Calculated properties

TASK predicts that W_Zn + H near the interface of amorphous HfO2 on amorphous InGaZn4O7 (at a depth of 0.3 Å in amorphous HfO2 from interface 1) (remark: one site in one model; the glass itself may hold the carrier; the passivant doesn't stay bonded at the defect; includes a wider rearrangement of the stack; the same calculation in HSE06 missed its lab check) has an Et − Ev (+5/+4), a-InGaZn4O7 of 2.14 eV. HISS gives C replacing O near the interface of an amorphous Al2O3 layer on amorphous InGaZn4O7 (at a depth of 0.3 Å in amorphous Al2O3 from interface 1) (remark: one site in one model; includes a wider rearrangement of the stack; the same calculation in HSE06 missed its lab check) an Et − Ev (+4/+2), a-InGaZn4O7 of 2.57 eV, an Et − Ev (+2/0), a-InGaZn4O7 of 3.15 eV and an Et − Ev (0/-2), a-InGaZn4O7 of 3.33 eV.